Calculated properties

With r2SCAN meta-GGA, we obtain for In$_5$GaP$_4$As$_2$ in Cm, #8 a m$_h$* (harmonic average over directions) of 0.135 m_e.
Calculations on Ac$_2$SiBr$_2$ in P$\bar{3}$m1, #164 with DFT-LDA (remark: doubtful) yield a m$_h$* (harmonic average over directions) of 0.481 m_e.
With DFT-LDA, we obtain for K$_5$AuI$_4$ in I4/mmm, #139 a m$_h$* (harmonic average over directions) of 8.751 m_e.
With r2SCAN meta-GGA, we obtain for Mg2MnI6 in P-31m (remark: doubtful) a m$_h$* (harmonic average over directions) of 1.127 m_e.
Calculations on a sheet of SiSe in Cmc21 (3 layers) with DFT-LDA yield a m$_h$* (harmonic average over directions) of 1.214 m_e.
With r2SCAN meta-GGA, we obtain for Mg3HfZr2N6 in C2/m a m$_h$* (harmonic average over directions) of 0.498 m_e, a Voigt–Reuss–Hill shear modulus of 138.4 GPa, a polycrystalline Young's modulus (Hill) of 335.8 GPa, a mixing enthalpy with respect to R$\bar{3}$m MgHfN$_2$ and R$\bar{3}$m MgZrN$_2$ of 1.243 meV per atom, a VRH Poisson's ratio of 0.213 and a polycrystalline longitudinal sound velocity of 7.748 km/s.
Calculations on Ca2PdPtO6 in P312 with EV93 (remark: doubtful) yield a m$_h$* (harmonic average over directions) of 2.883 m_e.
Calculations on Cd$_5$HgS$_3$Se$_3$ in Cm, #8 with DFT (PBEsol) yield a m$_h$* (harmonic average over directions) of 0.168 m_e.
Calculations on a freestanding sheet of AlOCl in Pca2$_1$, #29 (1L nanosheet) with r²SCAN+rVV10 (remark: doubtful) yield a m$_h$* (harmonic average over directions) of 1.460 m_e.
Calculations on Sb6S4Se2Te3 in Cm with HSE06+D3(BJ) (remark: doubtful) yield a m$_h$* (harmonic average over directions) of 0.482 m_e.
Calculations on SnGe2SiTe4S4 in P2 with AM05 yield a m$_h$* (harmonic average over directions) of 0.768 m_e.
Calculations on UB$_2$O$_6$ in C2/c, #15 with PBEsol+U+D4 (remark: doubtful: differences from other cells or methods may come from unequal k-meshes, smearings or other settings) yield a m$_h$* (harmonic average over directions) of 2.233 m_e.
Calculations on ZnHgSSe in Cc with WC (remark: doubtful: the gap is so narrow that the bands may be inverted) yield a m$_h$* (harmonic average over directions) of 0.079 m_e.
Calculations on a freestanding sheet of InSbSSe$_2$ in P3m1, #156 (1L nanosheet) with r²SCAN+D3(BJ) yield a m$_h$* (harmonic average over directions) of 0.398 m_e.
Calculations on Mg$_4$ZnCd$_3$S$_8$ in P1, #1 with r2SCAN meta-GGA yield a m$_h$* (harmonic average over directions) of 0.594 m_e and a mixing enthalpy with respect to Cm MgCdS$_2$ and Cm MgZnS$_2$ of 2.285 meV per atom.
With HISS, we obtain for a freestanding sheet of NpO$_2$F$_2$ in R$\bar{3}$m, #166 (3L) a m$_h$* (harmonic average over directions) of 4.492 m_e and a maximum site-projected spin moment of 0.822 Bohr magnetons.